Computed values

We ran LAK on GaB3Sb2As2 (Cm) and found that its calculated Eg (direct) is 0.366 eV.